First-principles data

[harmonic transition-state theory on RPBE//rev-vdW-DF2] scission of surface-bound CH3OH into surface-bound CH3 and OH on Rh(211) predosed with Cl to 5.6 atoms/nm², slab cell with a surface area of 1.07 nm²: lg(k_fwd/s⁻¹) at 200 °C = -9.8, lg(k_fwd/s⁻¹) at 300 °C = -5.9, lg(k_fwd/s⁻¹) at 400 °C = -3.2, log10 of the reverse rate constant in s⁻¹ at 300 °C, per site at unit coverages = -2.7, log10 of the reactive uptake coefficient at 300 °C, excluding site blocking by the layer = -23.2